GGA-PBEsol predicts that NbIrCuAl (P42/mmc) has an average DOS within approximately ±0.2 eV of the Fermi level of 0.548 states/eV per atom.
SOGGA predicts that Ca$_{4}$AgGeN$_{2}$ (Amm2) has an average DOS within approximately ±0.2 eV of the Fermi level of 0.199 states/eV per atom.
WC gives HfTiNbN$_{3}$ (P3m1) an average DOS within approximately ±0.2 eV of the Fermi level of 0.380 states/eV per atom.
LDA gives Ti$_{4}$FeRh (P4/mmm) (-0.5% [110] uniaxial strain) an average DOS within approximately ±0.2 eV of the Fermi level of 0.868 states/eV per atom.
TM gives V$_{4}$TaIr$_{5}$ (P4/mmm) an average DOS within approximately ±0.2 eV of the Fermi level of 1.049 states/eV per atom.
LDA predicts that WMo$_{5}$N$_{3}$ (P3m1) has an average DOS within approximately ±0.2 eV of the Fermi level of 0.568 states/eV per atom.
optPBE-vdW gives CaRhBr6 (R-3) an average DOS within approximately ±0.2 eV of the Fermi level of 0.805 states/eV per atom.
WC gives Rh$_{8}$Au (I4/mmm) (with the lattice vectors of Rh$_{8}$Ni) an average DOS within approximately ±0.2 eV of the Fermi level of 1.438 states/eV per atom.
GGA-PBEsol predicts that Sc3Pt2Ag (P4/mmm) has an average DOS within approximately ±0.2 eV of the Fermi level of 0.704 states/eV per atom, a Hill shear modulus of 44.32 GPa, a Hill-averaged Young's modulus of 118.7 GPa, an elastic modulus C$_{11}$ of 170.5 GPa, an elastic modulus C$_{12}$ of 106.7 GPa and an elastic modulus C$_{13}$ of 96.72 GPa.
r²SCAN predicts that Ru4NbC3N2 (R-3m) (on the lattice of Ti4NbC3N2) has an average DOS within approximately ±0.2 eV of the Fermi level of 0.639 states/eV per atom.
r²SCAN gives Gd$_{2}$B$_{3}$C$_{2}$ (Cmmm) an average DOS within approximately ±0.2 eV of the Fermi level of 0.260 states/eV per atom, a near-E$_{F}$ spin polarization of 5.55 % and a maximum spin magnetic moment on a single atom of 6.836 μB.
LDA (VWN) gives NiAs-type IrSn (P6$_{3}$/mmc) (biaxially strained by -0.75% in the (11-20) plane) an average DOS within approximately ±0.2 eV of the Fermi level of 0.407 states/eV per atom and a mean magnitude of the group velocity on the Fermi surface of 7.495 10⁵ m/s.
OFR2 predicts that ThCr2Si2-type BaPd2As2 (I4/mmm) has an average DOS within approximately ±0.2 eV of the Fermi level of 0.451 states/eV per atom.
HSE gives Fe$_{2}$Co (P-3m1) ((0001) biaxial strain, ε$_{∥}$ = +2.4%, ε$_{⊥}$ = 0) an average DOS within approximately ±0.2 eV of the Fermi level of 0.340 states/eV per atom, a near-E$_{F}$ spin polarization of -36.52 % and a maximum spin magnetic moment on a single atom of 3.050 μB.
optB86b-vdW predicts that TiMnIrRu (P4$_{2}$/mmc) has an average DOS within approximately ±0.2 eV of the Fermi level of 0.551 states/eV per atom, a near-E$_{F}$ spin polarization of 54.91 % and a maximum spin magnetic moment on a single atom of 3.273 μB.
HSE gives PtCo$_{3}$Ni (R3m) (+1.5% [010] uniaxial strain) an average DOS within approximately ±0.2 eV of the Fermi level of 0.338 states/eV per atom, a near-E$_{F}$ spin polarization of -27.89 %, a maximum spin magnetic moment on a single atom of 2.251 μB, a strain energy of -9.111 meV/atom and a uniaxial stress (+ tensile, − compressive) of 2.956 GPa.
MS-PBEl predicts that NbW$_{3}$Mo (Fmm2) (at p = 2 GPa) has an average DOS within approximately ±0.2 eV of the Fermi level of 0.434 states/eV per atom.
GGA-PBEsol predicts that Zr$_{5}$Rh$_{4}$Co (P4/mmm) has an average DOS within approximately ±0.2 eV of the Fermi level of 1.053 states/eV per atom.
WC predicts that CdZr$_{2}$Mo (P4/mmm) has an average DOS within approximately ±0.2 eV of the Fermi level of 0.871 states/eV per atom.
r2SCAN+SOC predicts that TiCoNi$_{2}$Al$_{4}$ (P4/mmm) has an average DOS within approximately ±0.2 eV of the Fermi level of 0.494 states/eV per atom.
r²SCAN gives Fe$_{3}$Cu (P4/mmm) (with the lattice vectors of Fe$_{3}$Ir) an average DOS within approximately ±0.2 eV of the Fermi level of 0.865 states/eV per atom, a mean magnitude of the group velocity on the Fermi surface of 2.829 10⁵ m/s, a near-E$_{F}$ spin polarization of -68.51 % and a maximum spin magnetic moment on a single atom of 2.954 μB.
GGA-PBEsol gives B11 TiAg an average DOS within approximately ±0.2 eV of the Fermi level of 0.477 states/eV per atom.
GGA-PBEsol predicts that Ir$_{3}$Fe$_{3}$Cu$_{2}$ (Cmmm) (biaxially strained by -3.6% in the (001) plane) has an average DOS within approximately ±0.2 eV of the Fermi level of 0.938 states/eV per atom, a near-E$_{F}$ spin polarization of 0.95 %, a maximum spin magnetic moment on a single atom of 2.525 μB, a strain energy of 38.75 meV/atom and a mean biaxial stress (tension positive) of -15.01 GPa.
LDA predicts that ZrFeSb (P63mc) has an average DOS within approximately ±0.2 eV of the Fermi level of 0.779 states/eV per atom, a near-E$_{F}$ spin polarization of -70.54 %, a maximum spin magnetic moment on a single atom of 0.897 μB, a magnetocrystalline anisotropy energy (positive for an easy axis) of -0.050 meV/atom, an E$_{MCA}$/V (easy axis positive) of -0.446 MJ/m³ and an orbital magnetic moment μ$_{L}$ of the most magnetic species of 0.050 μB.
HISS+SOC predicts that Pt$_{2}$ZnPb$_{2}$ (P-3m1) (with the lattice vectors of Pt$_{2}$ZnGa$_{2}$) has an average DOS within approximately ±0.2 eV of the Fermi level of 0.184 states/eV per atom.
optB88-vdW predicts that InBi2 (P6/mmm) (+1.6% uniaxial strain along [1-100]) has an average DOS within approximately ±0.2 eV of the Fermi level of 0.525 states/eV per atom and a mean magnitude of the group velocity on the Fermi surface of 9.981 10⁵ m/s.
r²SCAN predicts that Mo8Al (C2/m) has an average DOS within approximately ±0.2 eV of the Fermi level of 0.531 states/eV per atom.
LDA predicts that Mo3B4 (Immm) (on the lattice of Cr3B4) has an average DOS within approximately ±0.2 eV of the Fermi level of 0.338 states/eV per atom.
r²SCAN gives W$_{3}$CP (Cmcm) an average DOS within approximately ±0.2 eV of the Fermi level of 0.524 states/eV per atom.
HSE gives WNi$_{2}$Si$_{3}$ (R3m) an average DOS within approximately ±0.2 eV of the Fermi level of 0.316 states/eV per atom.
vdW-DF2 gives Hf$_{4}$TiBN$_{4}$ (I4/m) an average DOS within approximately ±0.2 eV of the Fermi level of 0.309 states/eV per atom.
N12 gives PdNiCuIn (Pmmm) an average DOS within approximately ±0.2 eV of the Fermi level of 0.304 states/eV per atom and a mean magnitude of the group velocity on the Fermi surface of 5.118 10⁵ m/s.